Simulation summary

When antimony-site rhenium (Re_Sb) in tellurantimony (diantimony tritelluride) is calculated with DD-RSH-CAM (remark: a lower state may be missing; this method missed its lab check), the highest stable charge is 1 e.